DFT results

Within r²SCAN, the BaSi2 (10-11) surface [P6/mmm] (17.3 Å thick film) is found to have an electronic density of states near the Fermi level (within about 0.2 eV) of 0.338 states/eV per atom.

Within r2SCAN+SOC, Mo substituting for Ta in TaNi [P4/nmm] (1 in 16) (remark: doubtful: it includes the strain energy of another functional's geometry) is found to have an energy of substitution of 0.77 eV.

VMo2B2 [P4/mbm] was studied in r2SCAN+SOC, where its electronic density of states near the Fermi level (within about 0.2 eV) equals 0.458 states/eV per atom.

the Mg3Bi2 (0001) surface [R-3c] (14.3 Å thick film) was studied in r²SCAN, where its valence band maximum below the vacuum level equals 5.33 eV.

Mg8LaAg4 [I4/mmm] was studied in HSE, where its c33 equals 95.99 GPa, its c44 equals 11.04 GPa and its Poisson's ratio from the Hill-averaged bulk and shear moduli equals 0.351.

the KCd2Zn2As3 (11-20) surface [R-3m] (4.2 Å thick film) was studied in HSE, where its calculated band gap Eg equals 1.81 eV.

Y5PtZn4 [P4/mmm] was studied in PET-OMat-S (machine-learned potential) (remark: without LO-TO splitting), where its maximum zone-center phonon frequency (no LO-TO splitting) equals 176 cm⁻¹.

Cs4KNaAs2 [P-6m2] was studied in r²SCAN, where its me* equals 0.18 m_0.

A neutral O interstitial in CdZn3S3Se [Cm] (32-atom host supercell) was studied in DD-RSH-CAM, where its calculated largest eigenvalue gap in the neighborhood of the Fermi level equals 3.283 eV and its calculated gap between the highest occupied and lowest unoccupied levels equals 3.283 eV.

LaYBC2 [I4mm] was studied in r2SCAN+SOC, where its volume equals 15.9 Å^3/atom.

Within SevenNet-l3i5+D3(BJ) (machine-learned potential), a Ba-for-K substitution in K2Na2ThO4 [C2/m] (on 1 of 6 sublattice sites) is found to have an energy of substitution of -1.42 eV.

Within HSE, the PtIn2 (311) surface [Fm-3m] (5.8 Å thick film) (remark: doubtful: it includes the strain energy of another functional's geometry) is found to have a γ_surf of 1.16 J/m².

I substituting for Se in La3BiSe2 [P-3m1] (1 in 8) was studied in WC, where its electronic density of states near the Fermi level (within about 0.4 eV) equals 0.538 states/eV per atom.

An Ir-for-Zn substitution in chalcopyrite ZnGeP2 (on 1 of 8 sublattice sites) was studied in r²SCAN, where its a-axis lattice constant equals 5.465 Å, its lattice constant c equals 10.63 Å, its ⟨d⟩ from the doped site to its 4 NNs equals 2.258 Å and its volume change per atom equals -0.171 %.

Within r²SCAN, NbS [P-3m1] is found to have an electronic density of states near the Fermi level (within about 0.4 eV) of 0.605 states/eV per atom.

Within HSE, the BaCu2Sb2Se6 (010) surface [P-1] (6.8 Å thick film) is found to have a valence band maximum below the vacuum level of 5.74 eV.

In5AlAs6 [R3] was studied in GGA-PBEsol, where its volume equals 27.1 Å^3/atom.

the Au3Cu2In (010) surface [Cmmm] (6.5 Å thick film) was studied in HSE, where its calculated band gap Eg equals 0.00 eV.

Within PBEsol+DMFT, the Cu2SiSe4 (101) surface [I-42m] (14.2 Å thick film) is found to have a largest persistent d-electron local moment in the paramagnet of 0.029 Bohr magnetons, a maximum short-time (τ = 0) d-shell moment of 0.436 Bohr magnetons and a quasiparticle mass enhancement 1/Z of 1.010.

Ga substituting for Au in Nb3Au [Pm-3n] (1 in 8) was studied in GGA-PBEsol, where its electronic density of states near the Fermi level (within about 0.4 eV) equals 1.123 states/eV per atom.

Within GGA-PBEsol, the AgCuF6 (11-20) surface [R-3] (13.1 Å thick film) is found to have a γ_surf of 0.49 J/m².

orthorhombic CoSe2 [Pnnm] was studied in PBEsol+DMFT, where its largest persistent d-electron local moment in the paramagnet equals 0.470 Bohr magnetons, its maximum short-time (τ = 0) d-shell moment equals 1.452 Bohr magnetons and its quasiparticle mass enhancement 1/Z equals 1.712.

Within GGA-PBEsol, a neutral missing Ti atom (7-fold site) in Ti5Sn4 [P63/mcm] (36-atom cell, Ti-rich growth conditions) is found to have an energy of formation of 1.44 eV.

Within HSE, BeGaSiN3 [Cc] is found to have a calculated band gap Eg of 5.67 eV.

the Co3Ag3Cu (11-20) surface [R3m] (6.7 Å thick film) was studied in r²SCAN, where its magnetic moment per atom equals 0.83 μB/atom.

Within r²SCAN, the TiWP2 (11-20) surface [P-3m1] (11.2 Å thick film) is found to have an avg. NN distance rNN of 2.412 Å, a vertical distance between the film's topmost and bottommost nuclei of 10.03 Å and a closest atom–atom distance of 2.301 Å.

the RhZnSn (110) surface [F-43m] (4.3 Å thick film) was studied in HISS, where its workfunction equals 4.57 eV.

Within DFT-LDA, a neutral missing P atom in B6PAs3Sb2 [P3m1] (48-atom host supercell) (remark: doubtful: the cell, or its vacuum, may be too small for this result) is found to have a maximum local spin moment of 0.783 Bohr magnetons.

Ag2HgSI2 [Cmc21] was studied in GGA-PBEsol, where its B0 equals 31 GPa.

Within GGA-PBEsol, CoPt5 [P-62m] is found to have a magnetic moment per atom of 0.67 μB/atom.

Within PBEsol+SOC, the U2N2Te (101) surface [I4/mmm] (11.0 Å thick film) is found to have a workfunction of 2.27 eV.

Ti4Ni4Ge3Si [Pm] was studied in HISS, where its electronic density of states near the Fermi level (within about 0.4 eV) equals 0.193 states/eV per atom.